Calculated properties

1. Rh3 cluster on H-terminated Si(111) (one H per top Si atom), best structure found, including reacted configurations: r²SCAN+rVV10 (remark: an atom lies within the surface; the lowest form lies wholly beneath the top layer; it reacts with the surface, and a lower structure may well be missing) shortest adsorbate–Si(surface) distance 2.32 Å
2. (101) face of alpha-cristobalite (SiO<sub>2</sub>) bearing 4.9 NH<sub>2</sub> groups per square nanometer, O atom (in O2; bonded to O, and to Si of the surface) of reacted O3 (split into H2NO (with NH2 from the slab, with no bond to the surface) and O2 (on Si)), surface concentration Γ = 0.61 nm⁻²: PBEsol ΔSCF on r²SCAN+rVV10 geometries (remark: its lab check passed, but had no case like this; one of several forms of this termination; the surface is metastable, as it has a lower form; other products may be lower) O 1s binding energy (referenced to the vacuum level of the adsorbate-free surface, calibrated to one measured line) 537.23 eV, O 1s BE shift from the substrate signal 0.87 eV
3. polar orthorhombic (Pca21) Hf<sub>0.5</sub>Zr<sub>0.5</sub>O<sub>2</sub> with Sr on 3.12% of the cation sites and compensating vacancies on 1.56% of the O sites, coherent with the (111) plane of the polar phase at +1% biaxial strain, in its own most stable orientation, one SQS supercell (Zr<sub>16</sub>Hf<sub>15</sub>SrO<sub>63</sub>): DFT (LDA) (remark: not checked against measurements) total energy difference with respect to the Pca2_1 ferroelectric film 0.0 meV per formula unit
4. α-aluminum(III) oxide, Ag incorporated on the Al sublattice (Ag<sub>Al</sub>), total magnetic moment 0 μB for q = +2 and 1 μB for q = +1: HISS (remark: such values missed their lab check) structural relaxation energy of the q = +2 state from the atomic positions of the q = +1 state 1.10 eV, HR factor, q = +2, starting at the q = +1 geometry 15, effective phonon energy ħΩ in charge state +2, along the +2/+1 configuration coordinate 63 meV, structural relaxation energy of the q = +1 state from the atomic positions of the q = +2 state 1.24 eV, HR factor, q = +1, starting at the q = +2 geometry 17, effective phonon energy ħΩ in charge state +1, along the +2/+1 configuration coordinate 63 meV
5. m-hafnium(IV) oxide, Si incorporated on the Hf sublattice complexed with the N interstitial (Si<sub>Hf</sub>–N<sub>i</sub>), charge +2, spin 1/2, about C1 symmetry, nucleus: O with 1 N at 1.30 Å and 2 Hf at 2.18 to 2.41 Å, 1.3 Å from the atom with the most spin: r²SCAN on HSE06 geometries oxygen-17 quadrupole coupling constant (QCC) -12.5 MHz, Voronoi spin population of the atom 0.201 electrons
6. wurtzite gallium mononitride, Ge incorporated on the Ga sublattice complexed with Mg incorporated on the Ga sublattice (Ge<sub>Ga</sub>–Mg<sub>Ga</sub>), charge 0, atom: N with 1 Ge at 1.84 Å, 2 Ga at 1.95 to 1.96 Å and 1 Mg at 2.07 Å, 1.8 Å from the defect: PBEsol ΔSCF on r²SCAN geometries (remark: such values missed their lab check) N 1s BE shift vs. pristine crystal 0.00 eV
7. the aqueous cleavage of the Sc-O bond of Sc(OH)2(H2O)-OSi(OH)3 (a cluster model of a silicate of Sc) by HF with H3O⁺, 3 further explicit waters, etchant at 1 mol/L, its parts already together, a path on which the metal first binds the new group: ωB97M-V/SMD//B3LYP-D4 (remark: this method missed its lab check; the change with temperature is unreliable; the metal has fewer neighbors than in many solids, so may react far more easily than its film; the metal may hold too few waters; ωB97M-V's barriers on metals are below measured ones; forms with a further bridge, which can be much lower, were left out) ΔG‡ at 80 °C (maximum rise in G from the reactants or any prior minimum) 51.8 kJ/mol, log10 of the per-bond transition state theory rate in s⁻¹ at 80 °C with 1 M preformed etchant complex 5.2
8. ZnInGaO4 (R3m), Ta on Zn's site, ordered model, charge +3, no free-carrier scattering, 1e20 defects/cm³: HSE06 (partly with r²SCAN force constants) + T-matrix and Boltzmann transport (remark: the same calculation in r2SCAN missed its lab check on dopants that give free carriers; the defect's scattering is probably a little low; the real, disordered material conducts heat much less well) average defect scattering rate of 0.5 THz phonons from the force-constant difference alone 0.059 ns⁻¹, average defect scattering rate of 1 THz phonons from the force-constant difference alone 1.5 ns⁻¹
9. clean wurtzite ZnO(10-10) slab, ordered monolayer of the carboxylic acid C12H24O2 (R-COOH → RCOO* + H*, R = undecyl, H* on a surface anion), Γ = 2.98 molecules nm⁻², 1/cell: r²SCAN+rVV10 on rev-vdW-DF2 geometries (remark: this kind of calculation missed its lab check; such changes were mostly too negative) coating-induced vacuum level shift without band bending -0.65 eV
10. a 6-layer stack of WSe2 in AbA BcB AbA BcB CaC BcB stacking, sites lettered from the bottom, anions in capitals: HSE06-D3(BJ) on r²SCAN+rVV10 geometries (remark: not checked against measurements) dipole potential step (upper vacuum relative to lower vacuum) -46.5 mV, 2D sheet polarization normal to the plane (positive toward the top) -0.412 pC/m
11. transition state of the gas-phase protolysis Ni(CH2CHCH2)Cp + HN(CH3)2 → Ni(N(CH3)2)Cp + CH3CHCH2, triplet pathway: ωB97X-D3(BJ) bond-breaking Ni···C distance 2.25 Å, MBO(Ni–C) for the breaking bond 0.68, bond-breaking H···N distance 1.39 Å, MBO(H–N) for the breaking bond 0.29, interatomic distance R(Ni-N) of the incipient bond 1.96 Å, Mayer bond order of the developing nickel–nitrogen bond 0.60
12. wurtzite aluminium nitride, Zr incorporated on the Al sublattice (Zr<sub>Al</sub>), charge 0, spin 1/2, about Cs symmetry, nucleus: Al with 4 N at 1.87 to 1.92 Å, 2.95 Å from the atom with the most spin, mean of 2 alike: DFT-HSE06 (remark: the isotropic part lacks core polarization) ²⁷Al principal hyperfine constant A<sub>ii</sub> (smallest in magnitude) 4.02 MHz, ²⁷Al principal hyperfine constant A<sub>ii</sub> (middle in magnitude) 5.49 MHz, ²⁷Al principal hyperfine constant A<sub>ii</sub> (largest in magnitude) 6.03 MHz